First-principles data

According to DFT (r2SCAN), an O atom (bonded to 2 In and 1 Ga; 3.77 Å from the defect) at an O vacancy holding one H (charge +1; as H on metal; the missing O was bonded to 1 In, 1 Ga and 1 Zn; nearest metals Ga at 2.0 Å, In at 2.3 Å, Zn at 2.5 Å, Ga at 2.8 Å and Ga at 3.2 Å) in amorphous InGaZnO4 (a-InGaZnO4) (remark: not checked against measurements; a learned potential made the glass; without the cell's charged background, about 0.2 eV higher per unit of positive charge; with the core hole its sign may differ) has an initial-state O 1s binding-energy shift (relative to its element's mean in the defect-free film) of -0.39 eV and an initial-state O 1s binding-energy shift (relative to the same atom without the defect) of 0.19 eV. At the DFT (r2SCAN) level, an O atom (bonded to 2 In and 1 Ga; to 3 In and 1 Ga without the defect; 2.47 Å from the defect) at an O vacancy (charge +2; the missing O was bonded to 2 In and 1 Zn; nearest metals In at 2.5 Å, In at 2.5 Å, Zn at 2.6 Å, Ga at 2.7 Å and Ga at 3.4 Å) in amorphous multicomponent oxide with In, Ga and Zn cations in a mole ratio of 2:1:1 (remark: not checked against measurements; a learned potential made the glass; without the cell's charged background, about 0.2 eV higher per unit of positive charge; with the core hole its sign may differ) shows an initial-state O 1s binding-energy shift (relative to its element's mean in the defect-free film) of -0.14 eV and an initial-state O 1s binding-energy shift (relative to the same atom without the defect) of -0.19 eV. At the DFT (r2SCAN) level, an O atom (bonded to 2 In and 2 Zn; 2.78 Å from the defect) at an O vacancy holding two H (charge +2; as one H on metal and a hydroxyl; the missing O was bonded to 2 In and 2 Zn; nearest metals Zn at 1.9 Å, In at 2.0 Å, In at 2.3 Å, Zn at 3.0 Å and Zn at 3.5 Å) in amorphous In-Zn-O with In:Zn = 1:2 (remark: not checked against measurements; a learned potential made the glass; without the cell's charged background, about 0.2 eV higher per unit of positive charge; with the core hole its sign may differ) shows an initial-state O 1s binding-energy shift (relative to its element's mean in the defect-free film) of 0.18 eV and an initial-state O 1s binding-energy shift (relative to the same atom without the defect) of 0.24 eV.